First-principles data

| formula | symmetry | case | theory | remark | result |
|---|---|---|---|---|---|
| Co2Sn3(0001) slab | P63/mmc | 18.9 Å film | HISS | - | electronic DOS in a window of about ±0.2 eV centered on the Fermi energy 0.352 states/eV per atom |
| Ni3Si4 | R-3m | (11-20) surface, 9.0 Å film | r2SCAN meta-GGA | - | electronic DOS in a window of about ±0.2 eV centered on the Fermi energy 0.335 states/eV per atom |
| Al2Cu | - | (010) film, about 8 Å thick ({110} on the underlying cubic axes), with Ru for the outermost Cu | HISS+SOC | doubtful | electronic DOS in a window of about ±0.2 eV centered on the Fermi energy 0.258 states/eV per atom |
| Sc2PdCuAl4(010) slab | Amm2 | 10.3 Å film | r2SCAN meta-GGA | - | electronic DOS in a window of about ±0.2 eV centered on the Fermi energy 0.438 states/eV per atom |
| CaLa2Zn | Immm | (001) surface, 18.4 Å film | r2SCAN meta-GGA | - | electronic DOS in a window of about ±0.2 eV centered on the Fermi energy 1.241 states/eV per atom |
| Y2Pt6Si(110) slab | C2/m | 9.5 Å film | r2SCAN meta-GGA | - | electronic DOS in a window of about ±0.2 eV centered on the Fermi energy 0.444 states/eV per atom |
| Sc4Zn3Al | R-3m | - | DFT (PBEsol) | - | electronic DOS in a window of about ±0.2 eV centered on the Fermi energy 0.795 states/eV per atom; arithmetic mean of the Voigt and Reuss shear moduli 49.12 GPa; E_VRH 123.1 GPa; elastic modulus C11 169.1 GPa; elastic modulus C12 50.02 GPa; elastic modulus C13 29.40 GPa |
| ordered CoGa0.5Al0.5 | Fm-3m | - | HSE06 hybrid DFT | - | electronic DOS in a window of about ±0.2 eV centered on the Fermi energy 0.232 states/eV per atom; Fermi velocity averaged over the Fermi surface 4.203 10⁵ m/s |
| MgB | R-3m | - | HISS | - | electronic DOS in a window of about ±0.2 eV centered on the Fermi energy 0.164 states/eV per atom; Fermi velocity averaged over the Fermi surface 8.880 10⁵ m/s |
| CaZnSn | F-43m | (110) surface, 4.7 Å film | r2SCAN meta-GGA | doubtful | electronic DOS in a window of about ±0.2 eV centered on the Fermi energy 0.357 states/eV per atom |
| TiAu | - | slab model of the (100) surface, about 14 Å thick, with Ag for the outermost Au | vdW-DF | - | electronic DOS in a window of about ±0.2 eV centered on the Fermi energy 1.139 states/eV per atom; spin polarization P close to the Fermi level 0.65 %; maximum spin magnetic moment on a single atom 1.094 μ_B |
| Sc5Si3(101) slab | I4/mcm | 11.9 Å film | DFT (PBEsol) | - | electronic DOS in a window of about ±0.2 eV centered on the Fermi energy 1.110 states/eV per atom |
| AlB7N4P4 | Cm | 2D form, 1 layer | r2SCAN+D4 | - | electronic DOS in a window of about ±0.2 eV centered on the Fermi energy 0.048 states/eV per atom |
| ordered TiIn0.5Ga0.5(110) slab | P4/mmm | 4.1 Å film | r2SCAN meta-GGA | - | electronic DOS in a window of about ±0.2 eV centered on the Fermi energy 2.100 states/eV per atom |
| TaPd2Cu(110) slab | P4/mmm | 8.0 Å film | HSE06 hybrid DFT | doubtful | electronic DOS in a window of about ±0.2 eV centered on the Fermi energy 0.555 states/eV per atom |
| Co3Ni(100) slab | Pmmn | 11.9 Å film | r2SCAN+rVV10 | - | electronic DOS in a window of about ±0.2 eV centered on the Fermi energy 0.736 states/eV per atom; spin polarization P close to the Fermi level -60.21 %; maximum spin magnetic moment on a single atom 1.983 μ_B |
| Ca2O2Cl3(010) slab | C2/m | 10.0 Å film | r2SCAN meta-GGA | - | electronic DOS in a window of about ±0.2 eV centered on the Fermi energy 0.653 states/eV per atom |
| TiV2Cr(110) slab | P4/mmm | 4.1 Å film | HSE06 hybrid DFT | - | electronic DOS in a window of about ±0.2 eV centered on the Fermi energy 0.773 states/eV per atom |
| Mg3Y3Pd2Au(10-10) slab | P-62m | 12.9 Å film | mBEEF | - | electronic DOS in a window of about ±0.2 eV centered on the Fermi energy 0.846 states/eV per atom |
| Ti2Rh4Ni2B | I4/mmm | (101) surface, 13.2 Å film | r2SCAN meta-GGA | - | electronic DOS in a window of about ±0.2 eV centered on the Fermi energy 0.838 states/eV per atom |
| RhNiCuGa | - | slab model of the (110) surface, about 8 Å thick, with Mn for the outermost Cu | HSE06 hybrid DFT | doubtful | electronic DOS in a window of about ±0.2 eV centered on the Fermi energy 0.346 states/eV per atom; spin polarization P close to the Fermi level -14.95 % |
| Hf3V2S10 | C2/m | sheet, 1 layer | r2SCAN+D3(BJ) | - | electronic DOS in a window of about ±0.2 eV centered on the Fermi energy 0.335 states/eV per atom; spin polarization P close to the Fermi level 91.87 %; maximum spin magnetic moment on a single atom 1.095 μ_B |
| Pt2AuTe3 | P-3m1 | (0001) surface, 15.3 Å film | HSE06 hybrid DFT | - | electronic DOS in a window of about ±0.2 eV centered on the Fermi energy 0.192 states/eV per atom |
| MoNi5 | P-62m | (10-10) surface, 11.3 Å film | r2SCAN+rVV10 | - | electronic DOS in a window of about ±0.2 eV centered on the Fermi energy 1.125 states/eV per atom |